DFT results

protonolysis reaction Sn(CH$_3$)$_2$F$_2$(g) + HF(g) → Sn(CH$_3$)F$_3$(g) + CH$_4$(g) | r²SCAN-D4//ωB97X-D3(BJ) | reaction enthalpy at 298 K -70.3 kJ/mol
ligand-exchange pathway from MoOCl$_4$ + In(CH$_3$)$_3$ to MoO(CH$_3$)Cl$_3$ + In(CH$_3$)$_2$Cl in the gas phase | PW6B95-D3(BJ)//ωB97X-D3(BJ) (remark: not checked against measurements) | reaction enthalpy at 298 K -75.1 kJ/mol
protonolysis reaction IrF$_6$ + CH$_3$C(O)OH → Ir(CH$_3$C(O)O)F$_5$ + HF in the gas phase | ωB97M-V//ωB97X-D3(BJ) (remark: this method missed its lab check on transition metals' reaction enthalpies; strong spin-orbit coupling is left out) | reaction enthalpy at 298 K 13.0 kJ/mol | Gibbs energy of reaction at 100 °C and 1 bar 14.8 kJ/mol | Gibbs energy of reaction at 200 °C and 1 bar 15.4 kJ/mol | Gibbs energy of reaction at 300 °C and 1 bar 15.9 kJ/mol | Gibbs energy of reaction at 400 °C and 1 bar 16.2 kJ/mol
the gas-phase protolysis W(CH3)6 + HI → W(CH3)5I + CH4 | PBE0-D3(BJ)//ωB97X-D3(BJ) (remark: the same calculation in ωB97M-V missed its lab check on transition metals' reaction enthalpies) | reaction enthalpy at 298 K -146.3 kJ/mol
the gas-phase ligand exchange ScHCl2 + AlH3 → ScH2Cl + AlH2Cl | PW6B95-D3(BJ)//ωB97X-D3(BJ) (remark: not checked against measurements) | reaction enthalpy at 298 K 65.9 kJ/mol
protonolysis reaction Rh(CH$_2$CHCH$_2$)(CO)$_2$(g) + HBr(g) → RhBr(CO)$_2$(g) + CH$_3$CHCH$_2$(g) | ωB97M-V//ωB97X-D3(BJ) (remark: this method missed its lab check on transition metals' reaction enthalpies) | reaction enthalpy at 298 K 10.9 kJ/mol | Gibbs energy of reaction at 100 °C and 1 bar -5.6 kJ/mol | Gibbs energy of reaction at 200 °C and 1 bar -9.8 kJ/mol | Gibbs energy of reaction at 300 °C and 1 bar -13.8 kJ/mol | Gibbs energy of reaction at 400 °C and 1 bar -17.7 kJ/mol
gas-phase silylation Ni(tmeda)Cl2 + SiH4 → Ni(tmeda)(SiH3)Cl + HCl, tmeda: tetramethylethylenediamine | ωB97M-V//ωB97X-D3(BJ) (remark: not checked against measurements) | reaction enthalpy at 298 K 138.2 kJ/mol | Gibbs energy of reaction at 100 °C and 1 bar 143.8 kJ/mol | Gibbs energy of reaction at 200 °C and 1 bar 145.1 kJ/mol | Gibbs energy of reaction at 300 °C and 1 bar 146.2 kJ/mol | Gibbs energy of reaction at 400 °C and 1 bar 147.2 kJ/mol
ligand-exchange pathway from ReF$_6$ + Al(C$_2$H$_5$)$_3$ to Re(C$_2$H$_5$)F$_5$ + Al(C$_2$H$_5$)$_2$F in the gas phase | ωB97M-V//ωB97X-D3(BJ) (remark: not checked against measurements; strong spin-orbit coupling is left out) | reaction enthalpy at 298 K -132.2 kJ/mol | Gibbs energy of reaction at 100 °C and 1 bar -138.7 kJ/mol | Gibbs energy of reaction at 200 °C and 1 bar -140.5 kJ/mol | Gibbs energy of reaction at 300 °C and 1 bar -142.3 kJ/mol | Gibbs energy of reaction at 400 °C and 1 bar -144.1 kJ/mol